r2SCAN+rVV10 gives Th₅Sb₄As [No. 166] an ε_1 at 633 nm of 5.7 and an ε″(633 nm) of 4.7. r2SCAN+rVV10 gives Ti₃TaS₈ [No. 166] an ε_1 at 633 nm of 5.4 and an ε″(633 nm) of 17. r2SCAN predicts that Mg₃Pd₁₂Sn [No. 123] has an ε_1 at 633 nm of -5.7 and an ε″(633 nm) of 20. r2SCAN predicts that Ta₆Nb₅Ir [No. 71] has an ε_1 at 633 nm of -4.5 and an ε″(633 nm) of 20.